Computed values

* intermetallic HfNb₆Mo₂, slab cut parallel to the (001) plane, thickness t ≈ 9 Å (ordered-cell indices): PBEsol+SOC work function φ 3.7 eV
* Rh5Pt [P4/mmm], (110) surface, 7.6 Å film: DFT-r2SCAN work function φ 5.2 eV
* tungsten silicide (WSi), slab cut parallel to the (101) plane, about 11 Å thick, with aluminum in place of the outermost silicon: DFT-HSE06 work function φ 4.7 eV
* Fe9Ge [C2/m], (010) surface, 6.0 Å film: DFT-r2SCAN work function φ 4.7 eV
* yttrium indium telluride (Y₅InTe₄) [I4/m], (100) surface, 9.6 Å thick film: HISS work function φ 3.0 eV
* cobalt manganese sulfide (CoMnS₃) [P2₁/m], (010) surface, 9.8 Å thick film: WC (remark: doubtful) work function φ 5.2 eV
* intermetallic FePd₃Cu(100) surface [Cmcm], 7.8 Å thick film: DFT (LDA) work function φ 5.0 eV
* W2Cr, (101) film, about 12 Å thick ({310} on the underlying cubic axes), with Mn for the outermost W: DFT-r2SCAN (remark: doubtful) work function φ 4.2 eV